DFT results

4H-SiC in P63mc, No. 186, substitutional magnesium on the silicon site complexed with a carbon self-interstitial, on the quasi-cubic site of Si, net spin 1 μB at charge +1 and 0 μB at charge 0, in a metastable form at charge 0 by DD-r2SCAN + one-dimensional multiphonon theory with HSE06 coupling (remark: it has rearranged away from the named sites; from an extrapolated curve; such values missed their lab check badly, and real capture can be far faster) → hole capture cross section by direct multiphonon emission at 300 K for the defect in charge state 0 4e-16 cm²
clean β-Si3N4(0001) surface, C atom (in C2H5; bonded to 3 H and C; one of 3 alike) of reacted AlEt3 (split into Al (on N) and 3 × C2H5 (on Si)), coverage 0.67 per nm² by HSE06 ΔSCF on r2SCAN+rVV10 geometries (remark: not checked against measurements; the surface is metastable, as it has a lower form; other products may be lower) → ΔBE(C 1s) vs. C bonded to 3 H and C in AlEt3(g) -0.59 eV